{"formula": "amorphous In-Ga oxide (In:Ga = 2:1)", "case": "O atom (bonded to 2 In and 1 Ga at 1.85 to 2.23 Å), defect-free, quenched sample 5", "xc": "DFT-r2SCAN", "remark": "such values missed their lab check; a learned potential made the glass", "quadrupole coupling C_Q of ¹⁷O [MHz]": 3.33, "field-gradient asymmetry η": 0.55}
{"formula": "amorphous In-Zn mixed oxide with a molar In-to-Zn ratio of 5:1", "case": "O atom (bonded to 3 In; 3.96 Å from the defect) at an O vacancy (charge +2; the missing O was bonded to 4 In; nearest metals In at 2.2 Å, In at 2.2 Å, In at 2.4 Å, In at 2.4 Å and In at 3.0 Å)", "xc": "DFT-r2SCAN", "remark": "such values missed their lab check; a learned potential made the glass", "quadrupole coupling C_Q of ¹⁷O [MHz]": 5.99, "field-gradient asymmetry η": 0.23}